With HSE06+D3, we obtain for a nanosheet of Al2Mg2Se5 (P-3m1) (layer number N = 1) a cleavage energy of 0.19 J/m2.
Calculations on a (100) slab of matlockite-type BaFI (P4/nmm) (13.8 Å slab) with DFT-LDA yield an ionization energy of 5.38 eV.